Calculated properties

At the isotropic Eliashberg theory in r2SCAN level, Zr4Ni4Pb3Bi (space group P-43m) shows a T$_{c}$ obtained from the isotropic Eliashberg equations with the r²SCAN functional of 0.0 K. According to DFT (r2SCAN), cubic ScMgRh$_{2}$ intermetallic (space group Fm-3m) has a net magnetization of 0.0 μ_B/atom. According to DFT (r2SCAN), hexagonal HgMo$_{3}$Te$_{2}$Se$_{4}$ (space group P-6m2) has a high-frequency relative permittivity of 12.70. At the DFT (r2SCAN) level, LuBeF5 (space group C2/c) shows a mass density of 4.51 g/cm^3 and an atomisation energy per atom of 5.75 eV per atom. According to DFT (PBEsol), trigonal Li$_{6}$PbSi$_{2}$ (lithium lead silicide) (space group P-3m1) has a ΔE$_{f}$ of -0.2 eV per atom. According to hybrid DFT (HSE06), trigonal K$_{2}$Al$_{2}$Sb$_{2}$O$_{7}$ (space group P-3m1) has a calculated direct gap E$_{g}$^dir of 4.82 eV, a mass density of 3.57 g/cm^3 and a ΔE vs. competing phases of -50 meV/atom. At the r2SCAN, for the best-conducting or the mean polarisation level, PuB6 (space group Pm-3m) (remark: above a zero of ε1 at 0.30 eV that is too damped to count) shows a lowest plasmon energy (best-conducting or mean polarization) of 18.42 eV. At the r2SCAN+rVV10 level, ThAs2 (space group P4/nmm) shows a mass density of 8.83 g/cm^3, a ΔE vs. competing phases of 13 meV/atom, an atomisation energy per atom of 5.38 eV per atom and a Fermi-level density of states of 0.30 per eV per atom. At the hybrid DFT (HSE06) level, rhombohedral Be(OH)F (space group R3) shows a calculated E$_{g}$ of 8.0 eV. According to DFT (r2SCAN), rhombohedral K$_{2}$PbCr$_{2}$O$_{8}$ (potassium lead chromium oxide) (space group R-3m) has a net magnetization of 0.0 μ_B/atom. At the DFT (PBEsol) level, hexagonal CaCuSi (calcium copper silicide) (space group P-6m2) shows a logarithmically averaged phonon energy ħω_log of 9.8 meV, a clean-limit London penetration depth of 47 nm, a superconducting coherence length in the clean limit of 251 nm, a Fermi-surface variation of the superconducting energy gap Δ of 122 % and a λ$_{ep}$⟨(ħω)²⟩ of 191 meV². At the DFT (r2SCAN) level, orthorhombic In(SH)S (space group Pmn2$_{1}$) (remark: without LO-TO splitting) shows a highest optical phonon frequency at Γ of 2208 cm^-1.